1. dissociative ionization of gas-phase GaOCl by electron impact to give GaO⁺ + Cl + 2e⁻: CCSD(T)//ωB97X-D3(BJ) (remark: not checked against measurements) thermodynamic threshold (T = 0 K) 13.77 eV
2. amorphous InGaZnO4 of low density (4.75 g/cm³), In atom (bonded to 6 O; 3.96 Å from the defect) at interstitial H (charge -1; as a hydroxyl; nearest metals Zn at 2.4 Å, In at 2.5 Å, Zn at 2.5 Å, Zn at 2.9 Å and Ga at 3.1 Å): DFT (r2SCAN) (remark: such values missed their lab check, which had only other elements; a learned potential made the glass; metals trap two of the electrons, and in HSE06 such forms are almost never as stable as charge +1; the sign means little, as η is near 1) QCC C_Q for In-115 -198 MHz, EFG asymmetry parameter η 0.95
3. Ru(0001), with a quarter layer of O in hcp hollows (2×2), C atom (bonded to H and 2 C, and to Ru of the surface; one of 6 alike) of intact adsorbed benzene, coverage 0.99 per nm²: r2SCAN ΔSCF on r2SCAN+rVV10 geometries (remark: not checked against measurements) core-level C 1s binding-energy shift (relative to C bonded to H and 2 C in gaseous C6H6, after adding the adsorbate-free surface's work function) -0.96 eV, initial-state part of the C 1s shift (relative to C bonded to H and 2 C in gaseous C6H6, after adding the adsorbate-free surface's work function) 1.88 eV, final-state (screening) part of the C 1s shift (relative to C bonded to H and 2 C in gaseous C6H6, after adding the adsorbate-free surface's work function) -2.84 eV
4. gaseous Sb(OH): PBE0-D3(BJ) molecular dipole 1.43 D, HOMO energy level -5.84 eV, computed HOMO-LUMO separation 3.20 eV, zero-point correction 31.8 kJ/mol, S°(298 K) 263 J/(mol K), harmonic frequency of the mode with the highest IR intensity 611 cm-1
5. wurtzite zinc oxide, point defect Cuᵢ, charge state +1, free-carrier scattering neglected, defect concentration 1 × 10²⁰ cm⁻³, directionally averaged: HSE06 (partly with r2SCAN force constants) + T-matrix and Boltzmann transport (remark: the same calculation in r2SCAN missed its lab check on dopants that give free carriers; the defect's scattering is probably a little low) suppression of the phonon thermal conductivity at 300 K 39 %, increase in thermal resistivity at 300 K 12 m K/kW
6. the gas-phase reaction SiH3F → SiHF + H2: r2SCAN+rVV10//PBE0-D3(BJ) (remark: not checked against measurements) ΔH_298K of reaction 218.4 kJ/mol
7. As substituting for Si at the coincidence interface of C54 TiSi2(001) with two sheets of graphene, substituting for Si 1.9 Å from the interface plane, one solute atom per 0.59 nm², matched at 1:4 surface cells, rotated by 0.1°, graphene strained by -2.8% and -3.4%, with a the shortest axis and c the longest: r2SCAN+rVV10 (remark: not checked against measurements; an idealized interface, with no sites tried inside the graphene) impurity segregation energy with respect to a substitutional lattice site in bulk TiSi₂ (negative if bound) -0.24 eV
8. vacancy–substitutional complex V_Se–Hf_Mo in a freestanding 2H-MoSe₂ sheet: r2SCAN+rVV10 (remark: a lower bound, as the guest's own compounds aren't counted; not checked against measurements) E_form (neutral, Mo-rich, hcp Hf reservoir) 1.02 eV, E_form (neutral, Se-rich, hcp Hf reservoir) 0.00 eV
9. TiO₂ (anatase, 8 f.u.) with Ti partially replaced by 1 La and 1 Sb, most stable arrangement identified, P1 cell fully relaxed at 0 GPa, ideal anatase axis convention with a ≤ b: DFT (PBEsol) (remark: not checked against measurements; the cell is polar, so this may be a frozen ferroelectric's response; includes local shifts around the defects) ionic polarisation using formal charges 11.5 μC cm⁻²
10. diamond (carbon), point defect Pd_C, net charge +2 e: hybrid DFT (HSE06) (remark: from a small supercell, whose images affect the defect strongly) diagonal element of the isotropic on-site force-constant matrix of Pd 39.4 eV/Å²
11. iridium monosilicide [Pnma], H bound to the Si vacancy, H at a site neighboring 2 Ir: RPBE on rescaled r2SCAN geometries (remark: not checked against measurements) binding energy E_b between the vacancy and the H interstitial (zero-point vibrations omitted, positive if binding is favourable) 1.06 eV, zero-point-corrected vacancy binding energy E_bind of interstitial H (ZPE from r2SCAN, positive when binding is favorable) 1.01 eV
12. reaction HfF₄(AsH₃)(g) + e⁻ → HfF₄(g) + AsH₃⁺(g) + 2e⁻: B2GP-PLYP-D3(BJ)//ωB97X-D3(BJ) (remark: not checked against measurements) thermodynamic threshold (T = 0 K) 10.08 eV
13. amorphous indium gallium zinc oxide with an atomic ratio of In:Ga:Zn = 5:1:6, O atom (bonded to 1 In and 3 Zn; 1.61 Å from the defect) at interstitial H (charge -1; as a hydroxyl; nearest metals In at 2.2 Å, Zn at 2.4 Å, Zn at 2.5 Å, In at 2.5 Å and In at 2.9 Å): LAK on r2SCAN geometries (remark: such values missed their lab check; a learned potential made the glass; metals trap two of the electrons, and in HSE06 such forms are almost never as stable as charge +1; includes a lasting rearrangement of the glass) ¹⁷O quadrupole coupling constant (C_Q) -0.72 MHz
14. the reaction Rh(Cp)* + H* → Rh* + CpH* on Al/Rh-terminated RhAl(110): harmonic transition-state theory on r2SCAN+rVV10//rev-vdW-DF2 (remark: the same calculation in rev-vdW-DF2 missed its lab check on barriers; the saddle has no imaginary mode on a rigid slab; the saddle is only one stage's, and another may be higher; DFT didn't follow the whole path) log10(k_f/s⁻¹) at 200 °C, per site at unit coverages -9.2, log10(k_f/s⁻¹) at 300 °C, per site at unit coverages -5.3, log10(k_f/s⁻¹) at 400 °C, per site at unit coverages -2.5, log10 of the backward rate constant in site⁻¹ s⁻¹ at 300 °C and unit coverages 4.5
15. α-cristobalite SiO₂(101) with single silanols (one OH per surface Si) at 4.9 per nm², reaction O-Hf(NEtMe)(OH)2* + H2O → O-Hf(OH)3* + HNEtMe (co-reactant's ligand exchange; following O-H* + Hf(NEtMe)4 → O-Hf(NEtMe)3* + HNEtMe and then O-Hf(NEtMe)3* + H2O → O-Hf(NEtMe)2(OH)* + HNEtMe and then O-Hf(NEtMe)2(OH)* + H2O → O-Hf(NEtMe)(OH)2* + HNEtMe; the grafted Hf is bonded to one O and one OH of the surface), lateral cell area of 1.63 nm²: r2SCAN+rVV10 (remark: not checked against measurements) adsorption energy of the reactant before it reacts (negative values mean binding) -0.76 eV, reaction energy from separated reactants to separated products -0.56 eV, pre-desorption reaction energy, from separated reactants to adsorbed products -1.67 eV, E_des of the gaseous product 1.10 eV
16. SiCl2 adsorbed on W(110): optB88-vdW//rev-vdW-DF2 (remark: the same calculation in rev-vdW-DF2 missed its lab check; some starts fell apart, so it may be short-lived) adsorption energy (negative values indicate binding) -2.96 eV, formation energy referenced to gas-phase HCl, SiH₄ and H₂ -3.21 eV